G0W0 from r2SCAN (with r2SCAN's spin-orbit coupling added) predicts that Tl₄Sb₄TeS₇ (P1) has a calculated least direct gap by G0W0 with spin-orbit coupling of 0.75 eV and a calculated excess of the least direct gap over the band gap by G0W0 with spin-orbit coupling of 0.03 eV.

G0W0 from r2SCAN, before the exciton gives tetragonal ZrO₂ a calculated band gap by G0W0, before the exciton of 6.10 eV.

r2SCAN+rVV10 predicts that AlMn₂AgTe₄ (I4̄) has a net moment of 0.0 μB per atom.

HSE predicts that MgRu2O6 (P-31m) has a volume of 11 Å³ per atom.

r²SCAN gives Bi₁₈Ag₁₇CrCs₃₆ (P1̄) (remark: the magnetic order is undecided) a largest atomic moment of 4.15 μB, a magnetisation of 0.02 T and a lead of parallel spins over the best other order of 0.0 meV per magnetic atom.

r2SCAN+rVV10 gives Si₂CO₆ (P4₂/mnm) a density of 2.19 g/cm³, an energy above competing phases of 202 meV/atom and a cohesive energy of 6.12 eV/atom.

diffusion Monte Carlo on cohesion (with LDA's fixed nodes) predicts that BeBaO₂ (Cmce) has a cohesive energy by diffusion Monte Carlo of 5.63 eV per atom.

r²SCAN gives chalcopyrite-type LiPN₂ a shear modulus of 107 GPa and a Young's modulus of 258 GPa.

r²SCAN gives IrOsTa (I4₁/amd) an energy of formation of -0.5 eV per atom.

r²SCAN predicts that RuScAg₂O₅ (P1̄) has an energy of formation of -1.5 eV per atom.

r²SCAN predicts that PdVSe4 (R-3m) has a calculated band gap of 0.0 eV.

r2SCAN+U+rVV10 gives CoWO₆C (P2₁/c) an energy of formation of -1.8 eV per atom.